DFT results

| Compound | Symmetry | Method | Result |
|---|---|---|---|
| AgB₂O₄ | I4̄2d | r2SCAN meta-GGA | rms displacement along one axis at 0 K (Ag) 0.035 Å; rms displacement along one axis at 0 K (B) 0.049 Å; rms displacement along one axis at 0 K (O) 0.050 Å |
| CoMgSrF₆ | P3̄1c | r2SCAN+U | rms displacement along one axis at 0 K (Sr) 0.042 Å; rms displacement along one axis at 0 K (Mg) 0.052 Å; rms displacement along one axis at 0 K (Co) 0.044 Å; rms displacement along one axis at 0 K (F) 0.066 Å |
| Mg₆Se₅S | C2/m | r2SCAN meta-GGA | rms displacement along one axis at 0 K (Mg) 0.062 Å; rms displacement along one axis at 0 K (Se) 0.042 Å; rms displacement along one axis at 0 K (S) 0.053 Å |
| BaAgScSe3 | P21/m | r2SCAN+rVV10 | rms displacement along one axis at 0 K (Ag) 0.047 Å; rms displacement along one axis at 0 K (Ba) 0.041 Å; rms displacement along one axis at 0 K (Sc) 0.049 Å; rms displacement along one axis at 0 K (Se) 0.043 Å |
| Zn₄B₆O₁₂S | I4̄3m | r2SCAN meta-GGA | rms displacement along one axis at 0 K (Zn) 0.040 Å; rms displacement along one axis at 0 K (B) 0.048 Å; rms displacement along one axis at 0 K (O) 0.049 Å; rms displacement along one axis at 0 K (S) 0.046 Å |
| NbRb₂F₆ | P3̄m1 | r2SCAN meta-GGA | rms displacement along one axis at 0 K (Rb) 0.053 Å; rms displacement along one axis at 0 K (Nb) 0.041 Å; rms displacement along one axis at 0 K (F) 0.076 Å |
| W₃La₂O₁₂ | C2/c | r2SCAN meta-GGA | rms displacement along one axis at 0 K (La) 0.034 Å; rms displacement along one axis at 0 K (W) 0.031 Å; rms displacement along one axis at 0 K (O) 0.062 Å |
| GaLa₃OS₅ | Pnma | r2SCAN meta-GGA | rms displacement along one axis at 0 K (La) 0.035 Å; rms displacement along one axis at 0 K (Ga) 0.042 Å; rms displacement along one axis at 0 K (O) 0.059 Å; rms displacement along one axis at 0 K (S) 0.053 Å |